Calculated properties

vdW-DF2 run on In4N2PSb (space group Amm2, #38), substitutional ruthenium impurity at the antimony site, 1 in 4 finished: density of states within about 0.4 eV of the Fermi level = 0.214 states/eV per atom
HSE06+D3(BJ) run on ZrHf2Se6 (space group P-31m, #162) (remark: doubtful: it includes the strain energy of another functional's geometry) finished: energy of formation = -1.53 eV per atom
r2SCAN meta-GGA run on MnAl6 (space group Cmcm, #63), substitutional gold impurity at the manganese site, 1 in 4 finished: substitution energy = 0.66 eV
SCAN+rVV10 run on Y8Sb3Te4 (space group C2/m, #12) finished: density of states within about 0.4 eV of the Fermi level = 0.459 states/eV per atom
r2SCAN meta-GGA run on HfCrAl4 (space group Pmma), neutral N interstitial, 24-atom cell, from the pure elements (remark: doubtful) finished: defect formation energy = -1.19 eV
r2SCAN meta-GGA run on Pb4CdS5 (space group Immm, #71) finished: volume = 25.4 Å³ per atom
HSE06 hybrid DFT run on RbHS (space group R3m, #160), substitutional cesium impurity at the rubidium site, 1 in 12 finished: theoretical widest gap near the Fermi level = 4.253 eV, theoretical gap between filled and empty levels = 4.253 eV
HSE06 hybrid DFT run on PdNiIn2 (space group Fm-3m), (110) surface, 9.0 Å film (remark: doubtful: it includes the strain energy of another functional's geometry) finished: surface energy = 0.94 J/m²
HSE06+D3(BJ) run on 1T-NbS2 (space group P-3m1, #164), substitutional selenium impurity at the sulfur site, 5.56% Se (remark: doubtful: the cells may differ in a second way, such as a distortion that only some of them made, so their differences needn't come from the stated change) finished: density of states within about 0.4 eV of the Fermi level = 0.298 states/eV per atom
DFT (PBEsol) run on Hf2Zr2NbN5 (space group I4mm, #107) finished: lowest optical phonon at the zone centre (negative if imaginary) = 87.73 cm⁻¹
DFT-LDA run on Y6BiSe5 (space group C2/m), neutral B interstitial, 36-atom cell finished: density of states within about 0.4 eV of the Fermi level = 0.435 states/eV per atom
AM05 run on LaZnAl2Si (space group I4mm, #107), substitutional hafnium impurity at the lanthanum site, 1 in 9 finished: density of states within about 0.4 eV of the Fermi level = 0.471 states/eV per atom
MACE-MPA-0 (machine-learned potential) run on Cd4LaGd3Pd8 (space group Pm-3m) (remark: doubtful: the cell and its end members may not have kept one structure) finished: energy of mixing from CdLaPd2 and CdGdPd2 in the R-3m structure = 11.32 meV/atom
r2SCAN meta-GGA run on Zn5Cd3S2Se4Te2 (space group Cm, #8) finished: mean electron mass = 0.13 electron masses
DFT (PBEsol) run on Fr2Na3LiP2 (space group Pm, #6) finished: volume = 30.1 Å³ per atom
r2SCAN meta-GGA run on GdB2 (space group P6/mmm, #191) finished: net moment = 2.48 μB per atom
GW (G0W0 from r2SCAN) run on Li3PS4 (space group Pmn21), Br substituting for S (site 2 of 3), 1 in 16 finished: theoretical widest gap near the Fermi level = 2.379 eV, theoretical gap between filled and empty levels = 2.379 eV
DFT (PBEsol) run on In5N2P2Sb (space group I-4m2, #119) finished: shear modulus (Hill average) = 25.78 GPa, Young's modulus (Hill average) = 69.44 GPa, elastic constant C11 = 120.6 GPa, elastic constant C12 = 46.11 GPa, elastic constant C13 = 60.93 GPa, elastic constant C33 = 102.2 GPa
r2SCAN meta-GGA run on Ta2NbWC4 (space group R3m, #160) finished: density of states within about 0.2 eV of the Fermi level = 0.333 states/eV per atom
r2SCAN meta-GGA run on SnGeTe2 (space group C2, #5), substitutional bismuth impurity at the tin site (site 2 of 3), 1 in 9 finished: lattice constant a = 7.527 Å, lattice constant b = 13.87 Å, lattice constant c = 7.613 Å, mean distance from the doped site to its 6 nearest neighbours = 3.223 Å, change in volume per atom = 0.203 %
DFT (PBEsol) run on Ti2Pt9In (space group P4/mmm), Mo substituting for Ti, 1 in 4 finished: density of states within about 0.4 eV of the Fermi level = 0.553 states/eV per atom, spin polarisation near the Fermi level = 5.15 %, net spin moment of the cell = 0.558 μB, largest spin moment on one atom = 0.368 μB
HSE06 hybrid DFT run on MgInAl (space group P4/nmm) (remark: doubtful) finished: density of states within about 0.4 eV of the Fermi level = 0.407 states/eV per atom
DFT (PBEsol) run on HfRhAl (space group Pnma), (010) surface, 8.5 Å film finished: theoretical band gap = 0.00 eV
DFT-LDA run on MgTaRuCo (space group F-43m, #216) finished: density of states within about 0.4 eV of the Fermi level = 0.344 states/eV per atom
HSE06 hybrid DFT run on GaAlS3 (space group R32, #155), neutral aluminum interstitial, 70-atom cell finished: theoretical widest gap near the Fermi level = 1.892 eV, theoretical gap between filled and empty levels = 0.000 eV
DFT (PBEsol) run on Ba2ZnNSb (space group P21/m, #11) finished: mean electron mass = 0.65 electron masses
DFT (PBEsol) run on LaPtGe3 (space group I4mm), (100) surface, 6.7 Å film finished: density of states within about 0.2 eV of the Fermi level = 0.520 states/eV per atom
r2SCAN meta-GGA run on Mg3Rh2Cu (space group P4/mmm), (101) surface, 11.9 Å film finished: density of states within about 0.2 eV of the Fermi level = 0.386 states/eV per atom
r2SCAN+rVV10 run on MgPt2In(100) surface (space group I4/mmm, #139), 8.3 Å film (remark: doubtful) finished: density of states within about 0.2 eV of the Fermi level = 0.397 states/eV per atom
DFT (PBEsol) run on FeAsO4(100) surface (space group Pmn21, #31), 8.7 Å film (remark: not the ground state) finished: surface energy = 0.57 J/m²
WC run on AlGeO3 (space group P-31m, #162) finished: theoretical band gap = 3.33 eV
AM05 run on Cs2NaMnH6 (space group P-3m1, #164), neutral cesium vacancy, 30-atom cell, from the pure elements (remark: doubtful: it includes the strain energy of another functional's geometry) finished: defect formation energy = 1.26 eV